Calculated properties

compound & space group & system & theory & remark & result \\
\hline
MgS & P4$_2$/mnm & (101) facet, d$_{slab}$ = 10.5 Å & revTPSS & doubtful: it includes the strain energy of another functional's geometry & surface energy 0.62 J/m^2 \\
YHBrI & R3m & sheet, 1 layer & HSE06+D3 & doubtful & ionization potential 6.90 eV \\
MgCaF$_4$ & C2/c & (010) facet, d$_{slab}$ = 10.8 Å & DFT (r2SCAN) & - & surface energy 0.62 J/m^2 \\
Ag$_2$O$_3$ & Fdd2 & Pd$_{\mathrm{Ag}}$ defect, 1 out of 12 & SOGGA & - & calculated energy separation between the highest filled and lowest empty states 0.032 eV \\
AgPd$_6$Mn$_2$ & C2/m & - & DFT-PBEsol & not the ground state & volume per atom 14.7 Å^3/atom \\
Hf3Rh2In3 & P-62m & - & GAM & - & density of electronic states g(E) within roughly 0.4 eV on either side of the Fermi level 0.587 states/eV per atom \\
Pt$_2$Ta & - & (001) surface slab, film thickness ca. 8 Å, Miller–Bravais indices {11-20} in the hexagonal parent, Al substitution at the outermost Ta positions & PBEsol+D3(BJ)-ATM & - & density of electronic states g(E) within roughly 0.2 eV on either side of the Fermi level 0.594 states/eV per atom \\
TaZrHfS$_6$ & P312 & V$_{\mathrm{S}}^{0}$ defect, 27-atom supercell, elemental reference states & HSE06+D3(BJ) & doubtful: it includes the strain energy of another functional's geometry & E$_f$ 3.82 eV \\
Bi$_2$MnMgS$_4$Cl$_2$ & C2/m & (010) facet, d$_{slab}$ = 7.7 Å & hybrid DFT (HSE06) & not the ground state & surface energy 0.35 J/m^2 \\
Mn$_2$HfMg$_3$N$_6$ & C2/m & - & hybrid DFT (HSE06) & not the ground state & calculated bandgap 1.53 eV \\
ZnHfN2 & I-42d & - & MACE-MPA-0 (machine-learned potential) & - & bulk modulus K 106 GPa \\
Ga$_2$In$_2$SeTe$_3$ & P3m1 & Pb$_{\mathrm{In}}$ defect (site 1 of 2), 1 out of 8 & vdW-DF-C09 & doubtful: the moment doesn't fit the electron count, so bands are partly filled on this k-mesh & total spin magnetic moment of the cell 0.547 μ_B; maximum site-projected spin moment 0.133 μ_B \\